Simulation summary

amorphous 1:1:2 indium-gallium-zinc oxide, O atom (bonded to 1 In and 2 Ga; 2.96 Å from the defect) at interstitial H (charge +1; as a hydroxyl; nearest metals Zn at 2.4 Å, Zn at 2.6 Å, Ga at 2.6 Å, In at 2.8 Å and Ga at 2.8 Å) by r2SCAN (remark: not checked against measurements; a learned potential made the glass; without the cell's charged background, about 0.2 eV higher per unit of positive charge; with the core hole its sign may differ) → initial-state O 1s binding energy relative to the average for oxygen in the defect-free film 0.56 eV, initial-state chemical shift of the O 1s XPS binding energy from the same atom's defect-free value 0.10 eV
amorphous 1:4:1 indium-gallium-zinc oxide, O atom (bonded to 1 In and 2 Ga; 2.72 Å from the defect) at an O vacancy holding one H (charge -1; as H on metal; the missing O was bonded to 1 In and 2 Ga; nearest metals Ga at 1.8 Å, Ga at 2.0 Å, In at 2.5 Å, Zn at 3.3 Å and Ga at 3.4 Å) by r2SCAN (remark: not checked against measurements; a learned potential made the glass; it may ionize in a larger cell; metals trap two of the electrons, and in HSE06 such forms are almost never as stable as charge +1; without the cell's charged background, about 0.2 eV higher per unit of positive charge; with the core hole its sign may differ) → initial-state O 1s binding energy relative to the average for oxygen in the defect-free film 0.14 eV, initial-state chemical shift of the O 1s XPS binding energy from the same atom's defect-free value -0.12 eV
In₂O₃ (amorphous), O atom (bonded to 4 In; 3.48 Å from the defect) at interstitial H (charge -1; as a hydroxyl; nearest metals In at 2.4 Å, In at 2.6 Å, In at 2.6 Å, In at 2.9 Å and In at 2.9 Å) by r2SCAN (remark: not checked against measurements; a learned potential made the glass; it may ionize in a larger cell; metals trap two of the electrons, and in HSE06 such forms are almost never as stable as charge +1; includes a lasting rearrangement of the glass; without the cell's charged background, about 0.2 eV higher per unit of positive charge; with the core hole its sign may differ) → initial-state O 1s binding energy relative to the average for oxygen in the defect-free film 0.45 eV, initial-state chemical shift of the O 1s XPS binding energy from the same atom's defect-free value 0.00 eV
amorphous 2:1:2 indium-gallium-zinc oxide, O atom (bonded to 2 In and 2 Zn; 2.57 Å from the defect) at interstitial H (charge +1; as a hydroxyl; nearest metals Zn at 2.4 Å, In at 2.7 Å, In at 2.7 Å, In at 2.8 Å and Zn at 2.9 Å) by r2SCAN (remark: not checked against measurements; a learned potential made the glass; without the cell's charged background, about 0.2 eV higher per unit of positive charge; with the core hole its sign may differ) → initial-state O 1s binding energy relative to the average for oxygen in the defect-free film -0.29 eV, initial-state chemical shift of the O 1s XPS binding energy from the same atom's defect-free value -0.19 eV
amorphous 1:3:6 indium-gallium-zinc oxide, O atom (bonded to 2 Ga and 1 Zn; 3.35 Å from the defect) at an O vacancy holding one H (charge -1; as H on metal; the missing O was bonded to 1 Ga and 3 Zn; nearest metals Zn at 1.5 Å, Ga at 1.7 Å, Zn at 2.0 Å, Zn at 2.3 Å and Ga at 3.5 Å) by r2SCAN (remark: not checked against measurements; a learned potential made the glass; metals trap two of the electrons, and in HSE06 such forms are almost never as stable as charge +1; without the cell's charged background, about 0.2 eV higher per unit of positive charge; with the core hole its sign may differ) → initial-state O 1s binding energy relative to the average for oxygen in the defect-free film 0.22 eV, initial-state chemical shift of the O 1s XPS binding energy from the same atom's defect-free value -0.18 eV
a-In-Ga-O (cation ratio In:Ga = 2:1), O atom (bonded to 2 In and 1 Ga; 3.72 Å from the defect) at interstitial H (charge -1; as H on metal; nearest metals In at 1.7 Å, Ga at 2.6 Å, In at 2.8 Å, In at 3.0 Å and In at 3.4 Å) by r2SCAN (remark: not checked against measurements; a learned potential made the glass; usually not the lowest form at this charge; includes a lasting rearrangement of the glass; without the cell's charged background, about 0.2 eV higher per unit of positive charge; with the core hole its sign may differ) → initial-state O 1s binding energy relative to the average for oxygen in the defect-free film -0.38 eV, initial-state chemical shift of the O 1s XPS binding energy from the same atom's defect-free value -0.37 eV
a-In-Zn-O (cation ratio In:Zn = 5:1), O atom (bonded to 2 In and 1 Zn; 3.31 Å from the defect) at an O vacancy holding one H (charge -1; as H on metal; the missing O was bonded to 4 In; nearest metals In at 1.7 Å, In at 2.4 Å, In at 2.4 Å, In at 2.8 Å and Zn at 3.4 Å) by r2SCAN (remark: not checked against measurements; a learned potential made the glass; metals trap two of the electrons, and in HSE06 such forms are almost never as stable as charge +1; without the cell's charged background, about 0.2 eV higher per unit of positive charge; with the core hole its sign may differ) → initial-state O 1s binding energy relative to the average for oxygen in the defect-free film -0.21 eV, initial-state chemical shift of the O 1s XPS binding energy from the same atom's defect-free value -0.08 eV
amorphous In-Zn oxide (In:Zn = 2:1), O atom (bonded to 2 In and 2 Zn; 3.97 Å from the defect) at interstitial H (charge +1; as a hydroxyl; nearest metals Zn at 2.5 Å, In at 2.6 Å, In at 2.6 Å, Zn at 2.7 Å and In at 2.8 Å) by r2SCAN (remark: not checked against measurements; a learned potential made the glass; without the cell's charged background, about 0.2 eV higher per unit of positive charge; with the core hole its sign may differ) → initial-state O 1s binding energy relative to the average for oxygen in the defect-free film 0.32 eV, initial-state chemical shift of the O 1s XPS binding energy from the same atom's defect-free value 0.09 eV
a-In-Ga-O (cation ratio In:Ga = 1:2), O atom (bonded to 3 Ga; 2.57 Å from the defect) at an O vacancy (charge +2; the missing O was bonded to 2 Ga; nearest metals Ga at 1.9 Å, Ga at 2.7 Å, Ga at 2.8 Å, In at 2.8 Å and Ga at 3.1 Å) by r2SCAN (remark: not checked against measurements; a learned potential made the glass; without the cell's charged background, about 0.2 eV higher per unit of positive charge; with the core hole its sign may differ) → initial-state O 1s binding energy relative to the average for oxygen in the defect-free film -0.14 eV, initial-state chemical shift of the O 1s XPS binding energy from the same atom's defect-free value 0.26 eV
amorphous Ga-Zn oxide (Ga:Zn = 5:1), O atom (bonded to 3 Ga; 3.43 Å from the defect) at an O vacancy with one H 2.9 Å away (charge -1; as H on metal; the missing O was bonded to 3 Ga; the metals nearest to the vacant site are Ga at 1.6 Å, Ga at 1.6 Å, Ga at 2.1 Å, Ga at 3.4 Å and Ga at 3.4 Å) by r2SCAN (remark: not checked against measurements; a learned potential made the glass; metals trap two of the electrons; without the cell's charged background, about 0.2 eV higher per unit of positive charge; with the core hole its sign may differ) → initial-state O 1s binding energy relative to the average for oxygen in the defect-free film -0.29 eV, initial-state chemical shift of the O 1s XPS binding energy from the same atom's defect-free value 0.07 eV
amorphous In-Zn oxide (In:Zn = 1:2), O atom (bonded to 2 In and 2 Zn; 2.87 Å from the defect) at an O vacancy holding one H (charge +1; as H on metal; the missing O was bonded to 4 Zn; nearest metals Zn at 1.9 Å, Zn at 1.9 Å, Zn at 2.4 Å, Zn at 3.1 Å and Zn at 3.2 Å) by r2SCAN (remark: not checked against measurements; a learned potential made the glass; without the cell's charged background, about 0.2 eV higher per unit of positive charge; with the core hole its sign may differ) → initial-state O 1s binding energy relative to the average for oxygen in the defect-free film 0.05 eV, initial-state chemical shift of the O 1s XPS binding energy from the same atom's defect-free value -0.06 eV
amorphous 1:3:2 indium-gallium-zinc oxide, O atom (bonded to 2 Ga and 1 Zn; 3.01 Å from the defect) at an O vacancy (charge +2; the missing O was bonded to 2 Ga and 1 Zn; nearest metals Ga at 1.9 Å, Zn at 2.6 Å, Ga at 2.6 Å, Ga at 3.3 Å and Zn at 3.4 Å) by r2SCAN (remark: not checked against measurements; a learned potential made the glass; without the cell's charged background, about 0.2 eV higher per unit of positive charge; with the core hole its sign may differ) → initial-state O 1s binding energy relative to the average for oxygen in the defect-free film -0.26 eV, initial-state chemical shift of the O 1s XPS binding energy from the same atom's defect-free value -0.01 eV